Simulation summary

yttrium monoaluminate (YAlO3) (R-3c, rhombohedral), (11-20)-oriented surface, film thickness 5.3 Å by HSE06@PBE -> ionization potential 7.5 eV